First-principles data

Q: What does rev-vdW-DF2 give for RhO(MeCp) adsorbed on Rh(100) (remark: a bond is so stretched that an adsorbate may be little more than its pieces)?
A: The intra-adsorbate Rh–O bond length is 1.85 Å.